First-principles data

compound; symmetry; case; functional; remark; result
ordered W0.25Mo0.75N; P-6m2, hexagonal; (0001) biaxial strain, ε = -3%; GGA-PBE; -; strain normal to the (0001) plane 1.678 %
Cs4SnTeS3; Imm2, orthorhombic; ordered, space group Cm, 33% unlike pairs; HSEsol; doubtful: it includes the strain energy of another functional's geometry; energy relative to the R3m order -3.969 meV/atom
Bi2SeTe2; R3m; -; PET-OMAD-S+D3(BJ) (machine-learned potential); -; "elastic constant C44 39.64 GPa; Poisson's ratio (Hill average) 0.284"
ordered InSe0.5S0.5; P-6m2, hexagonal; ordered, space group P-6m2, 33% unlike pairs; HSE06@PBE; -; computed band gap 1.15 eV